Computed values

| crystal | symmetry | system | functional | remark | result |
|---|---|---|---|---|---|
| amorphous phase of In-Ga-Zn-O with 2:1:2 cation stoichiometry | - | random O atom, non-defective | LAK with a full core hole on r²SCAN geometries | such values missed their lab check; a learned potential made the glass | mean O K-edge absorption centroid energy of the 3 O atoms bonded to 2 In and 2 Ga (window 528–548 eV, broadening 1 eV, energy scale calibrated to the measured peak of ZnO) 538.45 eV; centroid of the O K-edge X-ray absorption spectrum between 528 and 548 eV, broadened by 1 eV, aligned to the experimental peak of ZnO and averaged over the 5 sites where O is coordinated by 2 In, 1 Ga and 1 Zn 538.48 eV; mean O K-edge absorption centroid energy of the 8 O atoms bonded to 2 In and 2 Zn (window 528–548 eV, broadening 1 eV, energy scale calibrated to the measured peak of ZnO) 538.34 eV; mean O K-edge absorption centroid energy of the 7 O atoms bonded to 3 In and 1 Zn (window 528–548 eV, broadening 1 eV, energy scale calibrated to the measured peak of ZnO) 538.24 eV; centroid of the O K-edge X-ray absorption spectrum between 528 and 548 eV, broadened by 1 eV, aligned to the experimental peak of ZnO and averaged over the 6 sites where O is coordinated by 1 In, 1 Ga and 1 Zn 538.42 eV; centroid of the O K-edge X-ray absorption spectrum between 528 and 548 eV, broadened by 1 eV, aligned to the experimental peak of ZnO and averaged over the 3 sites where O is coordinated by 1 In, 1 Ga and 2 Zn 538.57 eV |
| H-terminated InN(0001) | - | reaction AlCl3(g) + H* → AlCl2* + HCl(g) (exchange with a surface group; the molecule's Cl atom bonds to the surface group's H atom, and the rest of the molecule stays on the surface) at a surface In atom, H adatoms at 0.75 per surface atom, 1.30 nm² cell | transition-state theory on r²SCAN+rVV10 | not checked against measurements | log10 of the gas-surface reaction rate in s⁻¹ per free site at a reactant gas pressure of 1 Torr and 550 °C 0.9; log10 of the gas-surface reaction rate in s⁻¹ per free site at a reactant gas pressure of 1 Torr and 700 °C 1.0; log10 k (s⁻¹) for barrier crossing from the adsorbed state, 400 °C 0.3; log10 k (s⁻¹) for barrier crossing from the adsorbed state, 550 °C 2.6; log10 k (s⁻¹) for barrier crossing from the adsorbed state, 700 °C 4.2 |
| wurtzite AlN | P63mc | Ca on Al's site next to interstitial H, charge +1, spin 1/2, about C1 symmetry, nucleus: N with 3 Al at 1.90 to 1.94 Å and 1 Ca at 2.24 Å, with the most spin | r²SCAN on HSE06 geometries | in a test radical the isotropic part was over 25% off the all-electron value | isotropic part of the nitrogen-14 hyperfine tensor 42.1 MHz; axial part b of the ¹⁴N hyperfine interaction (A∥ = a_iso + 2b) 33.7 MHz |
| tetragonal niobium trialuminide | #139 | D022 structure, uniaxial tension along [001] at a constant hydrostatic pressure of 8 GPa, all other stress components relaxed, stress and strain measured from the hydrostatic state | r²SCAN | past the first instability in r2SCAN | enthalpy change ΔH at a tensile strain of 20% 436.2 meV atom⁻¹; enthalpy change ΔH at a tensile strain of 22.5% 525.7 meV atom⁻¹; enthalpy change ΔH at a tensile strain of 25% 617.2 meV atom⁻¹; enthalpy change ΔH at a tensile strain of 27.5% 709.5 meV atom⁻¹; enthalpy change ΔH at a tensile strain of 30% 801.5 meV atom⁻¹; enthalpy change ΔH at a tensile strain of 32.5% 892.3 meV atom⁻¹ |
| fully dehydroxylated α-quartz SiO2(0001) surface terminated by siloxane bridges | - | reaction ZrCp(NMe2)3 → Zr(C5H5)(NMe2)2* + NMe2* (dissociative adsorption), simulation cell of area 1.44 nm² | HSE06-D3(BJ)//r²SCAN+rVV10 | another bond may react more easily; may be largely strain; one edge is a state of the slab's back | theoretical electronic gap of the thin slab model with its surface states after reaction and before any product desorbs 4.18 eV |
| gallium(III) nitride | - | defect pair of a substitutional Li impurity at the Ga site and a substitutional Si impurity at the Ga site, charge +1, spin 1, about C1 symmetry, nucleus: Ga with 4 N at 1.92 to 1.98 Å, 1.94 Å from the atom with the most spin | DD-PBE0 on HSE06 geometries | the isotropic part lacks core polarization | Fermi contact term for ⁶⁹Ga -50.2 MHz; ⁶⁹Ga anisotropic hyperfine parameter b (A∥ = a + 2b) 0.70 MHz |
| Ga2O3 in the amorphous state | - | O atom (bonded to 3 Ga at 1.81 to 1.89 Å), defect-free quenched configuration #6 | LAK on r²SCAN geometries | such values missed their lab check; a learned potential made the glass | nuclear quadrupole coupling constant C_Q of ¹⁷O 5.41 MHz |
| a Si dangling bond (backed by three O) near the interface of SiO2 on Si0.75Ge0.25(110) strained to Si | - | 4.3 Å into the amorphous SiO2 from interface 2, total charge 0, reaction: Si• + H2S → Si-SH + H | HSE | one path at one site in one model; the bonds that change differ from those named; only one step of a longer route, starting from an intermediate; not checked against measurements | back-reaction barrier, Eb,rev 0.43 eV |
| tellurantimony (antimony tritelluride) | - | substitutional Bi impurity at the Te site, Wyckoff position 6c, coordinated by 3 Sb at an average distance of 3.00 Å, most favourable growth conditions, Δμ_Bi = -0.34 eV and Δμ_Te = -0.22 eV relative to the elemental phases | r²SCAN+rVV10 with HSE06 band edges | an unsure finite-size correction; not checked against measurements | E_form at the VBM (q = -1) 0.55 eV; formation energy with the Fermi level at midgap 0.33 eV |
| polar orthorhombic Hf0.5Zr0.5O2(001) thin film (space group Pca2_1) with silicon-terminated CoSi2(001) top and bottom electrodes shorted together | - | 8 cation planes thick, ordered alloy, fluorite-type CoSi2 strained to fit the film, abrupt single-domain model, polarization counted from cubic fluorite, with 1/2 H added for each outermost cation at its top interface, polarized away from the top interface | RPBE on r²SCAN+rVV10 geometries | not checked against measurements; the electrode is strained by up to 5.1%; includes any change in the interface's reconstruction | hydrogenation energy of the interface relative to the stoichiometric one, referenced to H2 at 0 K, uncorrected -0.24 eV per H added |
| amorphous Ga-Zn mixed oxide with a molar Ga-to-Zn ratio of 1:2 | - | Ga atom (neighbours O at 1.82, 1.85 and 1.89 Å; H at 1.60 Å; nearest metal Zn at 3.01 Å; 1.6 Å from the defect) at an O vacancy holding one H (charge 0; as H on metal; the missing O was bonded to 3 Ga; nearest metals Ga at 1.7 Å, Ga at 1.9 Å, Ga at 2.3 Å, Zn at 3.4 Å and Zn at 3.7 Å) | LAK on r²SCAN geometries | not checked against measurements; a learned potential made the glass; it may ionize in a larger cell; the isotropic part lacks core polarization; this form is never the stable one in HSE06 | A_iso(⁶⁹Ga) 58.2 MHz; smallest-magnitude principal component of the ⁶⁹Ga HFC tensor 44.3 MHz; principal value of A(⁶⁹Ga) with the second-largest magnitude 48.6 MHz; largest-magnitude ⁶⁹Ga A-tensor principal component 81.8 MHz |
| bare Cu(100) surface | - | ordered monolayer of the thiol C11H25NS (R-SH → RS* + ½ H2, R = 11-aminoundecyl), 5.26 × 10¹⁴ molecules/cm², 2 per cell | rev-vdW-DF2 | not checked against measurements; without the metal adatoms that real thiolates bind | ΔE_rxn per molecule (vs uncoated surface + gas, negative if favourable) -2.39 eV; areal reaction energy ΔE/A (uncoated surface and gas as reference, ΔE < 0 favorable) -12.6 eV/nm² |
| bare rutile SnO2(110) | - | ordered monolayer of the phosphonic acid C11H25O4P (R-PO(OH)2 → RPO3H* + H*, R = 11-hydroxyundecyl, H* on a surface anion) | r²SCAN+rVV10 on rev-vdW-DF2 geometries | not checked against measurements; sensitive to the slab's thickness; a small difference, which magnifies errors; at one density or more, a proton has passed between the heads, so the equation gives their average form; at one density or more, protons moved, so the layer isn't quite the equation's product | ΔE per added molecule (2.33 → 3.11 molecules/nm², ΔE < 0 favorable) -3.1 eV |
| gas-phase dissociation Pt(CO)3(SMe2)⁺ → Pt(CO)2(SMe2)⁺ + CO | - | - | ωB97M-V//ωB97X-D3(BJ) | not checked against measurements | D(0 K) 0.60 eV |
| the aqueous oxidation of the Si-Ge bond of SiH2(OH)-GeH3 (a cluster model of SiGe) by H2O2 with F⁻ | - | 3 further explicit waters, etchant at 1 mol/L, its parts already together, multistep oxidation | LC-ωPBE-D3(BJ)/SMD//B3LYP-D4 | this method missed its lab check | G_rel of the reactant complex (RC) at 25 °C, with the infinitely separated reactants set to zero 9.0 kJ/mol; Gibbs free energy difference ΔG at 25 °C of transition state 1 (Si-O formation accompanied by H transfer) with respect to the sum of the isolated reactants 51.4 kJ/mol; free-energy difference at 25 °C (first intermediate, an adduct, minus separated reactants) 44.0 kJ/mol; Gibbs free energy of TS2 (2 H transfers) relative to the separated reactants at 25 °C 49.6 kJ/mol; relative Gibbs energy of the adduct INT2 (25 °C, separated reactants as zero) 42.2 kJ/mol; relative free energy of the third TS with respect to the separated reactants, Ge-O forms, Si-Ge breaks, O-O breaks and H transfers, 25 °C 91.8 kJ/mol |
| amorphous Ga-Zn oxide (Ga:Zn = 1:5) | - | O atom (neighbours Ga at 1.91 Å (which has 5 O), Zn at 1.93 Å (4 O), Zn at 2.05 Å (4 O), Zn at 2.08 Å (4 O); 2.76 Å from the defect) at interstitial H (charge -1; as H on metal; nearest metals Zn at 1.6 Å, Ga at 2.6 Å, Zn at 2.7 Å, Zn at 3.0 Å and Ga at 3.0 Å) | LAK on r²SCAN geometries | such values missed their lab check; a learned potential made the glass; usually not the lowest form at this charge; includes a lasting rearrangement of the glass; the sign means little, as η is near 1 | nuclear quadrupole coupling constant C_Q of ¹⁷O 2.13 MHz; asymmetry ηQ of the quadrupole coupling tensor 0.99 |